{"formula": "gaseous SnFBr2", "case": "name: dibromofluorotin", "xc": "ωB97M-V//ωB97X-D3(BJ)", "Br 4p contribution to the orbital occupied by the extra electron at the optimized anion geometry [%]": 42, "Sn 5s contribution to the orbital occupied by the extra electron at the optimized anion geometry [%]": 29, "Sn 5p contribution to the orbital occupied by the extra electron at the optimized anion geometry [%]": 20, "F 2p contribution to the orbital occupied by the extra electron at the optimized anion geometry [%]": 6, "rms radius of the anion orbital holding the extra electron after geometry relaxation [Å]": 2.3}
{"formula": "gaseous IrOBr4", "case": "name: tetrabromooxoiridium", "xc": "ωB97M-V//ωB97X-D3(BJ)", "Br 4p contribution to the orbital occupied by the extra electron at the optimized anion geometry [%]": 40, "Ir 5d contribution to the orbital occupied by the extra electron at the optimized anion geometry [%]": 40, "O 2p contribution to the orbital occupied by the extra electron at the optimized anion geometry [%]": 18, "rms radius of the anion orbital holding the extra electron after geometry relaxation [Å]": 2.0}
{"formula": "gaseous GeMeBr3", "case": "name: tribromo(methyl)germane", "xc": "ωB97M-V//ωB97X-D3(BJ)", "Br 4p contribution to the orbital occupied by the extra electron at the optimized anion geometry [%]": 48, "Ge 4s contribution to the orbital occupied by the extra electron at the optimized anion geometry [%]": 26, "Ge 4p contribution to the orbital occupied by the extra electron at the optimized anion geometry [%]": 17, "C 2p contribution to the orbital occupied by the extra electron at the optimized anion geometry [%]": 4, "rms radius of the anion orbital holding the extra electron after geometry relaxation [Å]": 2.4}
{"formula": "gaseous SnHBr3", "case": "name: tribromohydridotin", "xc": "ωB97M-V//ωB97X-D3(BJ)", "Br 4p contribution to the orbital occupied by the extra electron at the optimized anion geometry [%]": 47, "Sn 5s contribution to the orbital occupied by the extra electron at the optimized anion geometry [%]": 28, "Sn 5p contribution to the orbital occupied by the extra electron at the optimized anion geometry [%]": 18, "rms radius of the anion orbital holding the extra electron after geometry relaxation [Å]": 2.5}
{"formula": "gaseous SiOBr", "case": "name: bromooxosilicon", "xc": "ωB97M-V//ωB97X-D3(BJ)", "Br 4p contribution to the orbital occupied by the extra electron at the optimized anion geometry [%]": 32, "O 2p contribution to the orbital occupied by the extra electron at the optimized anion geometry [%]": 25, "Si 3s contribution to the orbital occupied by the extra electron at the optimized anion geometry [%]": 25, "Si 3p contribution to the orbital occupied by the extra electron at the optimized anion geometry [%]": 13, "contribution from outside the free atoms' occupied shells to the extra electron's orbital in the optimised anion [%]": 4, "rms radius of the anion orbital holding the extra electron after geometry relaxation [Å]": 2.1}